DFT results

## AgZnGaS3 in Cm, +1% biaxial strain in the (001) plane
HLE17 results
remark: doubtful
hole eff. mass (directional harmonic avg.): 1.401 m0

## InKS$_{2}$ in No. 56, at the lattice parameters of AgInS$_{2}$
RS-DDH results
remark: doubtful: a control may not isolate what it is meant to, or may not be quite as described
onset energy of strong light absorption (abs. coeff. 10/μm): 3.882 eV
power reflection coefficient at 589 nm: 15.17 %
refractive index n (λ = 589 nm): 2.276
extinction coefficient κ (λ = 589 nm): 0.000
refractive index n (λ = 193 nm): 2.518
extinction coefficient κ (λ = 193 nm): 1.477

## CaC2 in I4/mmm, at 2 GPa
PBEsol results
relative volume variation: -3.136 %

## AlGaSSe2 in Pmm2
HSE06 results
calculated band gap E$_{g}$: 3.13 eV